Computed values

When the band of the O-H stretch of weakly hydrogen-bonded OH bonded to Si (the lower in wavenumber of 2 such; 2 modes per cell) at the reacting site before the step O-H* + Mo(NMe2)4 → O-Mo(NMe2)3* + HNMe2 on hydroxylated α-cristobalite SiO2(101) (single silanols, 4.9 OH/nm²) (1.6 nm² cell) is calculated with GGA-PBEsol (remark: not checked against measurements; rough, from few k-points), the IIR per cell (in-plane, x + y) is 1100 km/mol.

When the band of the C-C stretch of CH3 bonded to C (mixed with the N-C stretch of CH3 bonded to N; N-C stretch of CH2 bonded to C and N; the 2nd highest in wavenumber of 3 such; one mode per cell) at the reacting site after the step Si-H* + Hf(NEtMe)4 → Si-Hf(NEtMe)3* + HNEtMe on H-terminated Si(100)-(2×1) (one H per dimer atom) (1.2 nm² cell) is calculated with GGA-PBEsol (remark: not checked against measurements; the product may have lower forms), the infrared band strength per cell for out-of-plane polarisation is 0.2 km/mol.

We ran GGA-PBEsol on the band of the Ru-C stretch of CH bonded to two C and Ru (mixed with the skeletal bend at CH bonded to two C and Ru; one mode per cell) at the reacting site before the step C5H5* + H* → CpH (earlier: CpH dissociates at a bond to H) on pristine Ru(0001) slab (1.0 nm² cell) (remark: not checked against measurements) and found that its infrared band strength per cell for out-of-plane polarisation is 0.0 km/mol.

When the band of the O-H stretch of OH bonded to Si (one mode per cell) at the reacting site after the step O-H* + HfCl4 → O-HfCl3* + HCl on β-Si3N4(0001) with OH and NH coverages of 6.0 and 6.0 nm⁻² (1.5 nm² cell) is calculated with GGA-PBEsol (remark: not checked against measurements; the product may have lower forms), the infrared band strength per cell for out-of-plane polarisation is 43 km/mol.

When the band of the Hf-F stretch of F bonded to Hf and W (mixed with the antisymmetric W-F stretch of F bonded to Hf and W; skeletal bend at W bonded to five F and two O; the lower in wavenumber of 2 such; one mode per cell) at the reacting site after the step O-H* + WF6 → O-WF5* + HF on hydroxylated monoclinic HfO2(-111) with terminal and bridging OH densities of 2.3 and 2.3 nm⁻² respectively (1.3 nm² cell) is calculated with r2SCAN+rVV10 (remark: not checked against measurements; other bonds also changed, which the equation doesn't show; the product may have lower forms), the infrared band strength per cell for out-of-plane polarisation is 0.0 km/mol.

When the band of the skeletal bend at C bonded to O and Ru (mixed with the skeletal bend at Ru bonded to six C and O; the higher in wavenumber of 2 such; one mode per cell) at the reacting site after the step Ru(chd)(CO)3 → Ru(chd)(CO)2* + CO (chd = 1,3-cyclohexadiene) on surface-hydroxylated α-Al2O3(0001) with bridge-bonded OH at an areal density of 15.3 nm⁻² (1.4 nm² cell) is calculated with r2SCAN+rVV10 (remark: not checked against measurements; the product may have lower forms; less sure, as it couples to atoms that were held), the infrared band strength per cell for out-of-plane polarisation is 9.3 km/mol.

We ran rev-vdW-DF2 on the band of the Hf-Cl stretch of Cl bonded to Hf (one mode per cell) at the reacting site after the step O-HfCl3* + H2O → O-HfCl2(OH)* + HCl (earlier: HfCl4 binds at O-H and loses Cl as HCl) on hydroxylated monoclinic ZrO2(-111), with 4.5 bridging OH per nm² (1.3 nm² cell) (remark: not checked against measurements; the product may have lower forms; less sure, as it couples to atoms that were held) and found that its infrared band strength per cell for out-of-plane polarisation is 13 km/mol.

When the band of the antisymmetric B-H stretch of BH2 bonded to two Ge (one mode per cell) at the reacting site after the step BH3(g) → BH2* + H* (at the two atoms of one dimer (bare Ge and bare Ge)) on bare Ge(001)-2×1 (2.6 nm² cell) is calculated with GGA-PBEsol (remark: not checked against measurements; other bonds also changed, which the equation doesn't show; the product may have lower forms), the infrared band strength per cell for out-of-plane polarisation is 0.0 km/mol.